Simulation summary

## chalcopyrite CuBSe2 (space group #122), -4.5% uniaxial strain along [001]
DFT-PBEsol results
remark: without LO-TO splitting
top zone-centre optical mode: 599 1/cm